Calculated properties

We ran r2SCAN+U on monoclinic CuMnO₂ and found that its mass density is 5.40 g/cm³ and its signed distance to the hull of all other phases (positive above) is -17 meV/atom. Experiment gives it a density of 5.49 g/cm³ (crednerite, calculated from cell).

When NiAs-type PtSb [P6₃/mmc] is calculated with DFT-r2SCAN, the mass density is 12.59 g/cm³, the atomization energy per atom is 4.54 eV per atom and the DOS at EF is 0.447 per eV per atom.

When Rb₂NaAsCl₆ [Fm3̄m] is calculated with r2SCAN+rVV10, the mass density is 2.93 g/cm³, the signed distance to the hull of all other phases (positive above) is 25 meV/atom and the atomization energy per atom is 3.09 eV per atom.

We ran r2SCAN+rVV10 on ZnSeCl [P3̄m1] and found that its mass density is 3.77 g/cm³, its signed distance to the hull of all other phases (positive above) is 267 meV/atom and its atomization energy per atom is 2.62 eV per atom.